Calculated properties

HSE06 hybrid DFT run on Ni5Ir3 (#65), neutral Ni vacancy (V_Ni) (site 2 of 3), nickel-rich, 32 atoms/cell (remark: doubtful: it includes the strain energy of another functional's geometry) finished: defect formation enthalpy ΔHf = 1.60 eV
HSE06 hybrid DFT run on Ca5Ge3 (#140), neutral Ca vacancy (V_Ca) (5-fold site), germanium-rich, 32 atoms/cell (remark: doubtful: it includes the strain energy of another functional's geometry) finished: defect formation enthalpy ΔHf = 1.77 eV
PET-MAD-S 1.6 (machine-learned potential) run on Zr2Hf3C4N (#166), neutral C vacancy (V_C) (next to 6 Hf), 30-atom cell, chemical potentials of the pure elements finished: defect formation enthalpy ΔHf = 1.56 eV
HSE06 hybrid DFT run on AuMn4C2As (#187), neutral C vacancy (V_C), 32-atom cell, chemical potentials of the pure elements (remark: doubtful: it includes the strain energy of another functional's geometry) finished: defect formation enthalpy ΔHf = -0.64 eV
DFT (PBEsol) run on Sn5Ga3Ba2 (#115), neutral Sn vacancy (V_Sn) (site 3 of 4), 30-atom cell, chemical potentials of the pure elements finished: defect formation enthalpy ΔHf = 0.15 eV
DFT-LDA run on CaAgBi (Cmc21), neutral Ag vacancy, 24-atom cell, from the pure elements (remark: doubtful: it includes the strain energy of another functional's geometry) finished: defect formation enthalpy ΔHf = 0.39 eV
r2SCAN+rVV10 run on TaRhCoZn (I-4m2), neutral Ta vacancy, 32-atom cell, from the pure elements finished: defect formation enthalpy ΔHf = 3.62 eV
r2SCAN+D3(BJ) run on Al4PdPt3Sr2 (#115), neutral Al-on-Pt antisite defect (Al_Pt) (4-fold site), 30-atom cell, chemical potentials of the pure elements finished: defect formation enthalpy ΔHf = 2.09 eV
PET-MAD-S 1.6 (machine-learned potential) run on Pd7Pt2 (#189), neutral Pd-on-Pt antisite defect (Pd_Pt), palladium-rich, 27 atoms/cell finished: defect formation enthalpy ΔHf = 0.25 eV
HSE06 hybrid DFT run on Al5PtCo2Ir2 (#12), neutral Al vacancy (V_Al) (next to 6 Al, 3 Co, 3 Ir and 2 Pt), 30-atom cell, chemical potentials of the pure elements (remark: doubtful: it includes the strain energy of another functional's geometry) finished: defect formation enthalpy ΔHf = 2.80 eV
MACE-MPA-0 (machine-learned potential) run on Co3MnB2 (#42), neutral B vacancy (V_B), 36-atom cell, chemical potentials of the pure elements finished: defect formation enthalpy ΔHf = 1.53 eV
r2SCAN meta-GGA run on OsYRa2O6 (#139), neutral Y-on-Os antisite defect (Y_Os), 40-atom cell, chemical potentials of the pure elements (remark: not the ground state) finished: defect formation enthalpy ΔHf = -3.13 eV
SevenNet-l3i5+D3(BJ) (machine-learned potential) run on BiKSe2 (#160), neutral Se vacancy (V_Se) (site 1 of 2), 28-atom cell, chemical potentials of the pure elements finished: defect formation enthalpy ΔHf = 1.88 eV
SOGGA run on Sc3Se (P1), neutral C interstitial, 32-atom cell, Sc-rich (remark: doubtful: it includes the strain energy of another functional's geometry) finished: defect formation enthalpy ΔHf = -0.19 eV
MACE-MPA-0 (machine-learned potential) run on Al4GaInAs6 (#156), neutral As-on-In antisite defect (As_In), 48-atom cell, chemical potentials of the pure elements finished: defect formation enthalpy ΔHf = 1.07 eV
HSE06 hybrid DFT run on Hg3Cd4SeTe6 (#1), neutral Te vacancy (V_Te) (site 3 of 6), 28-atom cell, chemical potentials of the pure elements finished: defect formation enthalpy ΔHf = 1.91 eV